[rev-vdW-DF2] gaseous Lu(C12H22NO2)3 (C12H22NO2 has SMILES CCC(C=C([O-])C(C)(C)C)=NCCOC), from the solid, SG P21/c, 4 formula units in the primitive cell, packing transferred from the Er analogue (hypothetical): μ = 3.78 D, average Lu-O bond distance = 2.237 Å, average Lu-N bond distance = 2.427 Å